Calculated properties

crystal & system & method & remark & result \\
\hline
clean Si(001)-2×1 at an in-plane strain of +3.0% & reaction SiH2Cl2(g) → SiH2Cl* + Cl* (dissociative adsorption; the two halves go to facing atoms of two dimer rows) at whichever two nearby dimer atoms give the lowest path (bare Si and bare Si), 2.51 nm² cell & transition-state theory on HSE06-D3(BJ)//r²SCAN+rVV10 & r2SCAN+rVV10 missed its lab check on barriers; a bare dimer is flat rather than buckled in some state; a barrierless path may exist; its electronic state is in doubt; on this stretched face a flat dimer may be lower; the surface has already gained unpaired spins & log10(k/s⁻¹) from the adsorbed state at 400 °C 11.8; log10(k/s⁻¹) from the adsorbed state at 600 °C 11.9; log10(k/s⁻¹) from the adsorbed state at 800 °C 11.9; log10(k/s⁻¹) from the adsorbed state at 1000 °C 11.9 \\
strained Si0.5Ge0.5(001)-(2×1):H, lattice-matched in plane to Si (−2.0%), with the reaction site excluded from the H coverage & reaction Si2H6(g) → SiH3* + SiH3* (dissociative adsorption) at the two atoms of one dimer (bare Si and bare Si), 2.36 nm² cell & transition-state theory on rev-vdW-DF2//r²SCAN+rVV10 & r2SCAN+rVV10 missed its lab check on barriers; a lower path may exist; one random arrangement of the alloy & log10(k/s⁻¹) from the adsorbed state at 800 °C 9.3; log10(k/s⁻¹) from the adsorbed state at 1000 °C 9.8 \\
hydroxylated α-cristobalite SiO2(101) with 4.9 single silanols per nm² & reaction O-Sn(NMe2)3* + OH → O-Sn(NMe2)2(NMeCH2)* + H2O (hydrogen abstraction by a radical; following O-H* + Sn(NMe2)4 → O-Sn(NMe2)3* + HNMe2; the grafted Sn is bonded to one O of the surface), 1.63 nm² cell & transition-state theory on ωB97M-V//r²SCAN+rVV10 & not checked against measurements; depends on whether the radical takes a hydrogen bond; the products lie above the transition state; the surface has already gained unpaired spins & log10(k/s⁻¹) from the adsorbed state at 100 °C 3.0; log10(k/s⁻¹) from the adsorbed state at 200 °C 4.9; log10(k/s⁻¹) from the adsorbed state at 300 °C 6.2; log10(k/s⁻¹) from the adsorbed state at 400 °C 7.1 \\